crystal & system & theory & Rh–N(amino) WBI & lowest Wiberg index between rhodium and an aqua ligand & maximum Rh–OH₂ Wiberg bond index \\
\hline
aqueous [Rh(NH$_{2}$OH)(H$_{2}$O)$_{5}$]³⁺ ion & octahedral, singlet, ligand bound by 1 amine N, protonated at O on N; ligand, in any protonation state: hydroxylamine & ωB97M-V/SMD//B3LYP-D4 with no outer waters & 0.52 & 0.29 & 0.37 \\